Computed values

compound, space group, case, method, result
trigonal Ti3W3Al2C4, "P-3m1, #164", -, PET-MAD-S 1.6 (machine-learned potential), volume 12.4 Å^3/atom
tetragonal BaHI, "P4/nmm, #129", [100]–[001] shear strain: +3.38%, GW (G₀W₀@LDA), calculated bandgap energy 3.78 eV